Simulation summary

Crystal	System	Functional	Remark	Result
clean (001) face of TiSi2 in the C54 structure	surface Ti atom (bonded to 6 Si, and to O of the adsorbate; level with the adsorbate-free surface's top heavy atom) beside reacted SOCl2 (split into S (on Si and Ti), O (on Si and Ti) and 2 × Cl (on Ti)), surface coverage 0.64 nm⁻²	RPBE ΔSCF on r2SCAN+rVV10 geometries	its lab check passed, but had no case like this; the thin slab distorts; the surface is metastable, as it has a lower form; other products may be lower	core-level Ti 2p3/2 binding-energy shift (relative to the substrate's own line) 0.77 eV
TiN(111) with a full NH adlayer extending the nitrogen sublattice	surface Ti atom (bonded to 3 N, and to O of the adsorbate; 0.7 Å above the adsorbate-free surface's top heavy atom) beside intact adsorbed OH, surface coverage 1.08 nm⁻²	RPBE ΔSCF on r2SCAN+rVV10 geometries	its lab check passed, but had no case like this; an idealized termination; a bond of the surface opens	core-level Ti 2p3/2 binding-energy shift (relative to the substrate's own line) 0.92 eV
(001)-oriented anatase TiO2 after surface hydroxylation (4.7 × 10¹⁴ terminal OH groups/cm²)	Ti atom (in C9H24N3Ti; bonded to 3 N, and to O of the surface) of the adsorbed product of the step O-H* + Ti(NEtMe)4 → O-Ti(NEtMe)3* + HNEtMe, surface coverage 0.78 nm⁻²	r2SCAN ΔSCF on r2SCAN+rVV10 geometries	not checked against measurements; the real surface's full reconstruction is left out; the product may have lower forms; less sure for a transition metal in a compound	core-level Ti 2p3/2 binding-energy shift (relative to Ti bonded to 4 N in gaseous Ti(NEtMe)4) 0.43 eV; initial-state part of the Ti 2p3/2 shift (relative to Ti bonded to 4 N in gaseous Ti(NEtMe)4) 1.16 eV; final-state (screening) part of the Ti 2p3/2 shift (relative to Ti bonded to 4 N in gaseous Ti(NEtMe)4) -0.73 eV
OH/H-terminated Si(100)-(2×1) (one of each per dimer, all OH on the same side of the dimer row)	Ti atom (in C4H12O4Ti; bonded to 4 O, and to O of the surface) of reacted Ti(OMe)4 (turned into C4H13O5Ti (with OH from the slab, on Si)), surface coverage 0.85 nm⁻²	r2SCAN ΔSCF on r2SCAN+rVV10 geometries	not checked against measurements; the surface is metastable, as it has a lower form; other products may be lower; less sure, as electrons probably drifted into a level that the hole pulls down; less sure for a transition metal in a compound	core-level Ti 2p3/2 binding-energy shift (relative to Ti bonded to 4 O in gaseous Ti(OMe)4) -1.12 eV; final-state (screening) part of the Ti 2p3/2 shift (relative to Ti bonded to 4 O in gaseous Ti(OMe)4) -2.00 eV
hydroxylated α-cristobalite SiO2(101) (single silanols, 4.9 OH/nm²)	Ti atom (in C9H21O3Ti; bonded to 3 O, and to O of the surface) of the adsorbed product of the step O-SiMe3* + Ti(OiPr)4 → O-Ti(OiPr)3* + SiMe3(OiPr) (earlier: SiMe3(NMe2) binds at O-H and loses NMe2 as HNMe2), surface coverage 0.61 nm⁻²	HSE06 ΔSCF on r2SCAN+rVV10 geometries	not checked against measurements; the product may have lower forms; less sure for a transition metal in a compound	core-level Ti 2p3/2 binding-energy shift (relative to Ti bonded to 4 O in gaseous Ti(OiPr)4) 0.94 eV
hydroxylated bixbyite Y2O3(111) substrate with 3.1 × 10¹⁴ bridging OH groups/cm²	Ti atom (in C6H18N3Ti; bonded to 3 N, and to O of the surface) of the adsorbed product of the step O-H* + Ti(NMe2)4 → O-Ti(NMe2)3* + HNMe2, surface coverage 0.52 nm⁻²	PBEsol ΔSCF on r2SCAN+rVV10 geometries	not checked against measurements; the product may have lower forms; less sure, as electrons probably drifted into a level that the hole pulls down; less sure for a transition metal in a compound	core-level Ti 2p3/2 binding-energy shift (relative to Ti bonded to 4 N in gaseous Ti(NMe2)4) -0.33 eV
bare NiSi(010), in the setting Pnma, whose b is the shortest axis	Ti atom (bonded to 4 O, and to Si of the surface) of intact adsorbed Ti(OiPr)4, coverage 0.44 per nm²	RPBE ΔSCF on r2SCAN+rVV10 geometries	not checked against measurements; the thin slab distorts; the surface is metastable, as it has a lower form; partly dissociated, with a bond stretched by over 18%; less sure for a transition metal in a compound	core-level Ti 2p3/2 binding-energy shift (relative to Ti bonded to 4 O in gaseous Ti(OiPr)4, after adding the adsorbate-free surface's work function) -1.81 eV
clean (110) surface of tungsten	Ti atom (in C4H12N2Ti; bonded to 2 N, and to 3 W of the surface) of the adsorbed product of the step Ti(NMe2)3* → Ti(NMe2)2* + NMe2* (earlier: Ti(NMe2)4 dissociates at its bond to NMe2), surface coverage 0.88 nm⁻²	RPBE ΔSCF on r2SCAN+rVV10 geometries	not checked against measurements; the product may have lower forms; less sure for a transition metal in a compound	core-level Ti 2p3/2 binding-energy shift (relative to Ti bonded to 4 N in gaseous Ti(NMe2)4, after adding the adsorbate-free surface's work function) -1.67 eV
amorphous HfO2 with 6.7 OH groups/nm²	Ti atom (bonded to 4 I, and to 2 O of the surface) of intact adsorbed TiI4, surface coverage 0.84 nm⁻²	HSE06 ΔSCF on r2SCAN+rVV10 geometries	not checked against measurements; one small patch, and a learned potential made the glass; less sure, as electrons probably drifted into a level that the hole pulls down; less sure for a transition metal in a compound	core-level Ti 2p3/2 binding-energy shift (relative to Ti bonded to 4 I in gaseous titanium tetraiodide) -1.18 eV
SH/H-terminated Ge(100)-(2×1) (one of each per dimer, all SH on the same side of the dimer row)	Ti atom (in Cl3Ti; bonded to 3 Cl, and to S of the surface) of the adsorbed product of the step S-H* + TiCl4 → S-TiCl3* + HCl, surface coverage 0.78 nm⁻²	r2SCAN ΔSCF on r2SCAN+rVV10 geometries	not checked against measurements; the product may have lower forms; less sure, as electrons probably drifted into a level that the hole pulls down; less sure for a transition metal in a compound	core-level Ti 2p3/2 binding-energy shift (relative to Ti bonded to 4 Cl in gaseous TiCl4) -3.08 eV; final-state (screening) part of the Ti 2p3/2 shift (relative to Ti bonded to 4 Cl in gaseous TiCl4) -2.51 eV
bare (110) face of InP	Ti atom (in Cl3Ti; bonded to 3 Cl, and to P of the surface) of the adsorbed product of the step TiCl4 → TiCl3* + Cl*, surface coverage 0.68 nm⁻²	r2SCAN ΔSCF on r2SCAN+rVV10 geometries	not checked against measurements; the product may have lower forms; less sure, as electrons probably drifted into a level that the hole pulls down; less sure for a transition metal in a compound	core-level Ti 2p3/2 binding-energy shift (relative to Ti bonded to 4 Cl in gaseous TiCl4) -3.57 eV; final-state (screening) part of the Ti 2p3/2 shift (relative to Ti bonded to 4 Cl in gaseous TiCl4) -3.09 eV
clean (111) surface of platinum	Ti atom (in C6H18N3Ti; bonded to 3 N, and to 3 Pt of the surface) of the adsorbed product of the step Ti(NMe2)4 → Ti(NMe2)3* + NMe2*, surface coverage 0.94 nm⁻²	RPBE ΔSCF on r2SCAN+rVV10 geometries	not checked against measurements; the program warned about the relaxation's electronic state; the product may have lower forms; less sure for a transition metal in a compound	core-level Ti 2p3/2 binding-energy shift (relative to Ti bonded to 4 N in gaseous Ti(NMe2)4, after adding the adsorbate-free surface's work function) 0.06 eV
amorphous Al2O3 with 7.2 OH groups/nm²	Ti atom (bonded to 4 O, and to O of the surface) of intact adsorbed Ti(OiPr)4, surface coverage 0.45 nm⁻²	HSE06 ΔSCF on r2SCAN+rVV10 geometries	not checked against measurements; one small patch, and a learned potential made the glass; the surface is metastable, as it has a lower form; a bond of the surface opens; less sure, as electrons probably drifted into a level that the hole pulls down; less sure for a transition metal in a compound	core-level Ti 2p3/2 binding-energy shift (relative to Ti bonded to 4 O in gaseous Ti(OiPr)4) 0.95 eV
Si0.5Ge0.5(100)-2×1 with 1 ML of H (one on every dimer atom)	Ti atom (in C6H18N3Ti; bonded to 3 N, and to Si of the surface) of the adsorbed product of the step Si-H* + Ti(NMe2)4 → Si-Ti(NMe2)3* + HNMe2, surface coverage 0.82 nm⁻²	r2SCAN ΔSCF on r2SCAN+rVV10 geometries	not checked against measurements; one random arrangement of the alloy; the product may have lower forms; less sure for a transition metal in a compound	core-level Ti 2p3/2 binding-energy shift (relative to Ti bonded to 4 N in gaseous Ti(NMe2)4) -0.36 eV; initial-state part of the Ti 2p3/2 shift (relative to Ti bonded to 4 N in gaseous Ti(NMe2)4) 1.20 eV; final-state (screening) part of the Ti 2p3/2 shift (relative to Ti bonded to 4 N in gaseous Ti(NMe2)4) -1.56 eV